With r²SCAN, we obtain for the hafnium titanium nickel silicide HfTiNi2Si2 (Amm2) (+3% (001) biaxial strain, out-of-plane dimension fixed) a mean nearest-neighbour (NN) spacing of 2.514 Å, a minimum distance from Ti to its nearest neighbors of 2.413 Å and a maximum distance from Ti to its first-shell neighbors of 2.738 Å.
With PBEsol, we obtain for Ga2SeS (P2/m) (+1% uniaxial strain along [010], other dimensions held) a mean nearest-neighbour (NN) spacing of 2.395 Å, a minimum distance from Ga to its nearest neighbors of 2.366 Å and a maximum distance from Ga to its first-shell neighbors of 2.525 Å.